Calculated properties

Boltzmann equation in r2SCAN gives BP [P6_3mc, no. 186] (temperature: 300) an average lattice thermal conductivity at 300 K (r2SCAN) of 344.5 W m-1 K-1, a minimum principal component of κ_ph(300 K) from the BTE at the r²SCAN level of 253.51 W m-1 K-1, a lattice thermal conductivity anisotropy ratio κ_max/κ_min at 300 K (BTE, r2SCAN) of 1.54, a mean phonon Γ/ω at 300 K (r2SCAN BTE) of 0.15 % and an off-diagonal fraction κ_OD/κ_L at 300 K (BTE, r2SCAN) of 0.09 %. Experimentally, BP (zincblende, F-43m) has a thermal conductivity of 4.6 W/(cm K).
Boltzmann equation in r2SCAN predicts that BeHgSe2 [I-42d, no. 122] (temperature: 300) has an average lattice thermal conductivity at 300 K (r2SCAN) of 1.5 W m-1 K-1, a minimum principal component of κ_ph(300 K) from the BTE at the r²SCAN level of 1.42 W m-1 K-1, a lattice thermal conductivity anisotropy ratio κ_max/κ_min at 300 K (BTE, r2SCAN) of 1.09, a mean phonon Γ/ω at 300 K (r2SCAN BTE) of 3.20 % and an off-diagonal fraction κ_OD/κ_L at 300 K (BTE, r2SCAN) of 8.37 %.
Boltzmann equation in r2SCAN predicts that V2Ta2Mg2O9 [P-3c1, no. 165] (temperature: 300) (remark: without scattering by spins) has an average lattice thermal conductivity at 300 K (r2SCAN) of 7.2 W m-1 K-1, a minimum principal component of κ_ph(300 K) from the BTE at the r²SCAN level of 7.19 W m-1 K-1 and a lattice thermal conductivity anisotropy ratio κ_max/κ_min at 300 K (BTE, r2SCAN) of 1.02.
Boltzmann equation in r2SCAN gives TaLaCa2O6 [P-1, no. 2] (temperature: 300) an average lattice thermal conductivity at 300 K (r2SCAN) of 2.41 W m-1 K-1, a minimum principal component of κ_ph(300 K) from the BTE at the r²SCAN level of 2.21 W m-1 K-1, a lattice thermal conductivity anisotropy ratio κ_max/κ_min at 300 K (BTE, r2SCAN) of 1.16, an average frequency-normalised phonon broadening at 300 K at the r2SCAN level of 4.2 % and an off-diagonal fraction κ_OD/κ_L at 300 K (BTE, r2SCAN) of 23.49 %.
Boltzmann equation in r2SCAN predicts that YTm3O6 [Ia-3, no. 206] (temperature: 300) has an average lattice thermal conductivity at 300 K (r2SCAN) of 13.2 W m-1 K-1, a minimum principal component of κ_ph(300 K) from the BTE at the r²SCAN level of 13.18 W m-1 K-1, a lattice thermal conductivity anisotropy ratio κ_max/κ_min at 300 K (BTE, r2SCAN) of 1.00, a mean phonon Γ/ω at 300 K (r2SCAN BTE) of 1.30 % and an off-diagonal fraction κ_OD/κ_L at 300 K (BTE, r2SCAN) of 5.00 %.
Boltzmann equation in r2SCAN predicts that double perovskite HfMgLa2O6 (temperature: 300) has an average lattice thermal conductivity at 300 K (r2SCAN) of 4 W m-1 K-1, a minimum principal component of κ_ph(300 K) from the BTE at the r²SCAN level of 3.59 W m-1 K-1, a lattice thermal conductivity anisotropy ratio κ_max/κ_min at 300 K (BTE, r2SCAN) of 1.21, a mean phonon Γ/ω at 300 K (r2SCAN BTE) of 2.62 % and an off-diagonal fraction κ_OD/κ_L at 300 K (BTE, r2SCAN) of 10.31 %.
Boltzmann equation in r2SCAN gives CoCuO2 delafossite (temperature: 300) an average lattice thermal conductivity at 300 K (r2SCAN) of 108.6 W m-1 K-1, a minimum principal component of κ_ph(300 K) from the BTE at the r²SCAN level of 107.31 W m-1 K-1, a lattice thermal conductivity anisotropy ratio κ_max/κ_min at 300 K (BTE, r2SCAN) of 1.04, a mean phonon Γ/ω at 300 K (r2SCAN BTE) of 1.33 % and an off-diagonal fraction κ_OD/κ_L at 300 K (BTE, r2SCAN) of 0.09 %.
Boltzmann equation in r2SCAN gives BeLi2SiO4 [I-4, no. 82] (temperature: 300) an average lattice thermal conductivity at 300 K (r2SCAN) of 29.6 W m-1 K-1, a minimum principal component of κ_ph(300 K) from the BTE at the r²SCAN level of 27.99 W m-1 K-1, a lattice thermal conductivity anisotropy ratio κ_max/κ_min at 300 K (BTE, r2SCAN) of 1.18, a mean phonon Γ/ω at 300 K (r2SCAN BTE) of 0.66 % and an off-diagonal fraction κ_OD/κ_L at 300 K (BTE, r2SCAN) of 0.99 %.
Boltzmann equation in r2SCAN predicts that HfNdSi4C2N5 [Cc, no. 9] (temperature: 300) has an average lattice thermal conductivity at 300 K (r2SCAN) of 3.3 W m-1 K-1, a minimum principal component of κ_ph(300 K) from the BTE at the r²SCAN level of 2.82 W m-1 K-1, a lattice thermal conductivity anisotropy ratio κ_max/κ_min at 300 K (BTE, r2SCAN) of 1.27, an average frequency-normalised phonon broadening at 300 K at the r2SCAN level of 1.9 % and an off-diagonal fraction κ_OD/κ_L at 300 K (BTE, r2SCAN) of 13.33 %.
Boltzmann equation in r2SCAN gives GaLa3O6 [Cmc2_1, no. 36] (temperature: 300) an average lattice thermal conductivity at 300 K (r2SCAN) of 3.19 W m-1 K-1, a minimum principal component of κ_ph(300 K) from the BTE at the r²SCAN level of 2.57 W m-1 K-1, a lattice thermal conductivity anisotropy ratio κ_max/κ_min at 300 K (BTE, r2SCAN) of 1.55, a mean phonon Γ/ω at 300 K (r2SCAN BTE) of 2.57 % and an off-diagonal fraction κ_OD/κ_L at 300 K (BTE, r2SCAN) of 11.50 %.
Boltzmann equation in r2SCAN gives Ga2ZnGeN4 [I-42m, no. 121] (temperature: 300) an average lattice thermal conductivity at 300 K (r2SCAN) of 88.5 W m-1 K-1, a minimum principal component of κ_ph(300 K) from the BTE at the r²SCAN level of 86.88 W m-1 K-1, a lattice thermal conductivity anisotropy ratio κ_max/κ_min at 300 K (BTE, r2SCAN) of 1.06, a mean phonon Γ/ω at 300 K (r2SCAN BTE) of 0.40 % and an off-diagonal fraction κ_OD/κ_L at 300 K (BTE, r2SCAN) of 0.00 %.
Boltzmann equation in r2SCAN gives BeSiP2 [Pna2_1, no. 33] (temperature: 300) an average lattice thermal conductivity at 300 K (r2SCAN) of 103.0 W m-1 K-1, a minimum principal component of κ_ph(300 K) from the BTE at the r²SCAN level of 98.99 W m-1 K-1, a lattice thermal conductivity anisotropy ratio κ_max/κ_min at 300 K (BTE, r2SCAN) of 1.07, a mean phonon Γ/ω at 300 K (r2SCAN BTE) of 0.25 % and an off-diagonal fraction κ_OD/κ_L at 300 K (BTE, r2SCAN) of 0.14 %.
Boltzmann equation in r2SCAN gives AlFe3Ta2Sb [R3m, no. 160] (temperature: 300) an average lattice thermal conductivity at 300 K (r2SCAN) of 14.13 W m-1 K-1, a minimum principal component of κ_ph(300 K) from the BTE at the r²SCAN level of 12.86 W m-1 K-1, a lattice thermal conductivity anisotropy ratio κ_max/κ_min at 300 K (BTE, r2SCAN) of 1.15, an average frequency-normalised phonon broadening at 300 K at the r2SCAN level of 0.5 % and an off-diagonal fraction κ_OD/κ_L at 300 K (BTE, r2SCAN) of 0.00 %.
Boltzmann equation in r2SCAN gives ZnInGaGeN4 [I-4] (temperature: 300) an average lattice thermal conductivity at 300 K (r2SCAN) of 56.6 W m-1 K-1, a minimum principal component of κ_ph(300 K) from the BTE at the r²SCAN level of 50.79 W m-1 K-1, a lattice thermal conductivity anisotropy ratio κ_max/κ_min at 300 K (BTE, r2SCAN) of 1.17, a mean phonon Γ/ω at 300 K (r2SCAN BTE) of 0.37 % and an off-diagonal fraction κ_OD/κ_L at 300 K (BTE, r2SCAN) of 0.20 %.
Boltzmann equation in r2SCAN gives SnPtO4 [P2/m, no. 10] (temperature: 300) an average lattice thermal conductivity at 300 K (r2SCAN) of 28.8 W m-1 K-1, a minimum principal component of κ_ph(300 K) from the BTE at the r²SCAN level of 19.90 W m-1 K-1, a lattice thermal conductivity anisotropy ratio κ_max/κ_min at 300 K (BTE, r2SCAN) of 2.24, a mean phonon Γ/ω at 300 K (r2SCAN BTE) of 0.87 % and an off-diagonal fraction κ_OD/κ_L at 300 K (BTE, r2SCAN) of 0.70 %.